| compound | space group | method | bulk modulus [GPa] |
|---|---|---|---|
| K2Cd(CN)4 | Fd-3m | r2SCAN+D3 | 18 |